Calculations on La2Al3Ge in P-6m2 (on the lattice of Sr2Al3Ge) with PBEsol yield a theoretical bandgap energy of 0.0 eV. With SevenNet-0 (machine-learned potential), we obtain for orthorhombic CaAuCsTe2 in Cmme, No. 67 a ΔEf of -1.1 eV/atom. With HSE06, we obtain for tetragonal NbV4Ge4 in I4/m, No. 87 a N(E) within ~0.2 eV of EF of 0.479 states/eV per atom, a stiffness matrix element C11 of 289.2 GPa, a stiffness matrix element C12 of 111.3 GPa, a stiffness matrix element C13 of 86.59 GPa, a stiffness matrix element C33 of 270.5 GPa and a stiffness matrix element C44 of -87.88 GPa. With PET-OMAD-S (machine-learned potential), we obtain for monoclinic Al3Ga2InAs4Sb2 in Cm, No. 8 (+3% uniaxial strain along [100], other dimensions held) a lowest optical-branch frequency at the BZ center (negative for an imaginary mode) of 39.18 1/cm. With HSE06, we obtain for rhombohedral MgCd5SSe5 in R3, No. 146 a theoretical minimum direct band gap of 1.971 eV. Calculations on tetragonal HgAg2SiTe4 in I-42m, No. 121 with BLYP (remark: doubtful: it includes the strain energy of another functional's geometry) yield a ΔEf of -0.1 eV/atom. Calculations on SrMgPO4F in C2/c (on the lattice of CaMgPO4F) with PBEsol yield a total (electronic + ionic) dielectric constant of 11. Calculations on triclinic LiC2HO2 in P-1, No. 2 (+3% uniaxial strain along [100], other dimensions held) with PBEsol yield a total (electronic + ionic) dielectric constant of 5. With HSE06, we obtain for monoclinic Ge2MnTe4 in C2/m, No. 12 a ΔEf of -0.2 eV/atom. Calculations on HfZrAs2S2 in Imm2 with PBEsol yield a bulk elastic modulus of 114 GPa. Calculations on tetragonal Ga3InP2Sb2 in P-4m2, No. 115 with PET-MAD-S 1.6 (machine-learned potential) (remark: without LO-TO splitting) yield a highest optical phonon frequency at Γ of 326 1/cm. Calculations on Y3Pt2CuAl3 in P-62m with HSE06 yield a theoretical bandgap energy of 0.0 eV. With PBEsol, we obtain for monoclinic CrTiZr2Hf2N6 in C2, No. 5 (remark: not the ground state) an enthalpy of mixing ΔH_mix from the Imm2 end members HfZrTiN3 and HfZrCrN3 of 23.39 meV/atom, a Poisson's ratio (Hill) of 0.258, an aggregate compressional wave velocity VP of 7.150 km/s, a shear sound speed (polycrystalline) of 4.081 km/s and a Debye temperature from elastic constants of 610.5 K. Calculations on trigonal Ga3N2As in P3m1, No. 156 with r2SCAN yield a volume of 15 Å³/atom. With r2SCAN, we obtain for tetragonal Al3AsSb2 in I-4m2, No. 119 (+3% uniaxial strain along [001]) an E_strained − E_unstrained of 5.087 meV/atom and a uniaxial stress σ (positive in tension) of 2.057 GPa. Calculations on orthorhombic AlIn3P2As2 in Amm2, No. 38 with r2SCAN yield a volume of 26 Å³/atom. Calculations on tetragonal YBa2O3F in P4/nmm, No. 129 with PBEsol (remark: without LO-TO splitting) yield a highest optical phonon frequency at Γ of 566 1/cm. With PBEsol, we obtain for tetragonal Cd4MgS5 in I-4m2, No. 119 a mh* (harmonic average over directions) of 0.379 m₀, a Hill-averaged shear modulus GH of 17.59 GPa, a VRH-averaged elastic modulus E of 48.13 GPa, a stiffness matrix element C11 of 91.12 GPa and a stiffness matrix element C12 of 38.49 GPa. Calculations on monoclinic Nb4Ta2AsP5 in Cm, No. 8 with HSE06 (remark: doubtful: it includes the strain energy of another functional's geometry) yield a ΔEf of -1.1 eV/atom. With MACE-MPA-0 (machine-learned potential), we obtain for cubic PbNaSb in F-43m, No. 216 a Hill-averaged shear modulus GH of 2.51 GPa, a VRH-averaged elastic modulus E of 7.31 GPa, a stiffness matrix element C11 of 35.93 GPa, a stiffness matrix element C12 of 22.76 GPa, a stiffness matrix element C44 of 1.14 GPa and a Poisson's ratio (Hill) of 0.455. With HSEsol+SOC, we obtain for monoclinic Zn3BeTe4 in Pm, No. 6 a theoretical minimum direct band gap of 2.206 eV. Calculations on tetragonal Zn2HgMgSe4 in P-4m2, No. 115 with r2SCAN yield a mh* (harmonic average over directions) of 0.305 m₀. With MACE-MPA-0 (machine-learned potential), we obtain for tetragonal Zr3ZnN4 in I4/mmm, No. 139 a lowest optical-branch frequency at the BZ center (negative for an imaginary mode) of 94.02 1/cm. With LDA, we obtain for Ca2MnI6 in P-31m (remark: doubtful) a mh* (harmonic average over directions) of 1.069 m₀.